Task: estimate the hybrid DFT (HSE06) result for C replacing O (CO) in amorphous O-Sr-Ti (20 at.% Sr and 20 at.% Ti, balance O) (remark: this method failed its lab check; a learned potential made the glass).
Answer: SD of the (+1/-2) level above EV over sites 0.11 eV

Q: What does r2SCAN+rVV10 give for amorphous As17Ag10S73 (remark: a learned potential made the glass; this method failed its lab check; its conductivities tend to be low)?
A: The harmonic Allen-Feldman heat conductivity at 300 K is 0.185 W/(m·K) and the 300 K thermal diffusivity is 0.121 mm²/s.

Task: estimate the r2SCAN+rVV10 result for amorphous Se0.48Ge0.35As0.17 (remark: a learned potential made the glass).
Answer: mass per unit volume 4.57 g/cm^3

Task: estimate the r2SCAN+rVV10 result for amorphous In0.65Sn0.25Si0.1O1.68 (remark: a learned potential made the glass).
Answer: density (d) 6.366 g/cm^3, E-modulus 108.213 GPa, mean cation coordination number 5.550, mean bond distance 2.097 Å and formation energy -1.903 eV atom⁻¹

Task: estimate the hybrid DFT (HSE06) result for amorphous silicon yttrium oxynitride (Si0.82Y0.18O1.663N0.164) (remark: a learned potential made the glass).
Answer: calculated band gap (tail states included) 4.584 eV

Task: estimate the hybrid DFT (HSE06) result for amorphous silicon aluminum oxynitride (Si0.61Al0.39O1.14N0.443) (remark: a learned potential made the glass).
Answer: calculated band gap (tail states included) 4.704 eV

Task: estimate the r2SCAN+rVV10 result for amorphous Hf0.5Nb0.37Ta0.13O2.25 (remark: a learned potential made the glass; this method failed its lab check; its conductivities tend to be low).
Answer: harmonic (Allen-Feldman) thermal conductivity at 600 K 0.842 W/(m·K)

Q: What does r2SCAN with HSE06's shift give for amorphous Hf0.42Ti0.31Ta0.27O2.13 (remark: a learned potential made the glass)?
A: The calculated Tauc optical gap is 4.303 eV and the refractive index n at λ = 633 nm is 2.197.

Task: estimate the r2SCAN+rVV10 result for amorphous Se0.73As0.27 (remark: a learned potential made the glass).
Answer: density (d) 4.368 g/cm^3, E-modulus 13.642 GPa, mean coordination number ⟨r⟩ 2.273, mean bond distance 2.408 Å and formation energy 0.007 eV atom⁻¹

Task: estimate the r2SCAN+rVV10 result for amorphous Te0.4Si0.37Ge0.23 (remark: a learned potential made the glass; its conductivities tend to be high).
Answer: Cahill-Pohl minimum thermal conductivity at 300 K 0.39 W/(m·K), high-temperature limit of the Cahill-Pohl minimum thermal conductivity 0.40 W/(m·K), longitudinal sound velocity 3.18 km/s and transverse sound velocity 1.83 km/s

Q: What does r2SCAN+rVV10 give for amorphous Al79Hf21 oxynitride with 46% N (remark: a learned potential made the glass)?
A: The harmonic phonon specific heat at 500 K is 0.615 J/g·K and the harmonic phonon specific heat at 600 K is 0.647 J/g·K.

Q: What does r2SCAN+rVV10 give for amorphous Si-C (14 at.% C, balance Si, 2.503 g/cm3) (remark: a learned potential made the glass; this method failed its lab check; its conductivities tend to be low)?
A: The harmonic (Allen-Feldman) thermal conductivity at 100 K is 0.417 W/(m·K), the harmonic (Allen-Feldman) thermal conductivity at 150 K is 0.570 W/(m·K), the harmonic (Allen-Feldman) thermal conductivity at 200 K is 0.662 W/(m·K), the harmonic (Allen-Feldman) thermal conductivity at 250 K is 0.717 W/(m·K), the harmonic (Allen-Feldman) thermal conductivity at 400 K is 0.792 W/(m·K) and the harmonic (Allen-Feldman) thermal conductivity at 500 K is 0.812 W/(m·K).

Q: What does r2SCAN+rVV10 give for amorphous hafnium lanthanum silicon oxynitride (Hf0.58La0.3Si0.12O0.887N0.642) (remark: a learned potential made the glass)?
A: The density (d) is 7.901 g/cm^3, the E-modulus is 115.243 GPa, the mean cation coordination number is 5.790, the mean bond distance is 2.224 Å and the formation energy is -2.774 eV atom⁻¹.

Q: What does r2SCAN+rVV10 give for amorphous Hf0.73La0.21Ti0.06O1.9 (remark: a learned potential made the glass)?
A: The mass per unit volume is 8.36 g/cm^3.

Q: What does r2SCAN with HSE06's shift give for amorphous Se0.63Ge0.24S0.07Te0.06 (remark: a learned potential made the glass; this method failed a lab check: Tauc gap, between like materials)?
A: The calculated Tauc optical gap is 1.622 eV.

Task: estimate the r2SCAN+rVV10 result for amorphous Pb0.42Ge0.25Bi0.21Nb0.12O1.54 (remark: a learned potential made the glass).
Answer: harmonic phonon specific heat at 100 K 0.151 J/g·K, harmonic phonon specific heat at 150 K 0.198 J/g·K, harmonic phonon specific heat at 200 K 0.232 J/g·K, harmonic phonon specific heat at 250 K 0.256 J/g·K, harmonic phonon specific heat at 300 K 0.275 J/g·K and harmonic phonon specific heat at 400 K 0.298 J/g·K